{"compound": "monoclinic Ti2ZrMoSe7Te", "space_group": "Pm, no. 6", "method": "DFT-HSE06", "remark": "doubtful: it includes the strain energy of another functional's geometry", "alloy formation enthalpy from the Pm parent compounds Ti2Zr2Se7Te and Ti2Mo2Se7Te [meV/atom]": 42.47}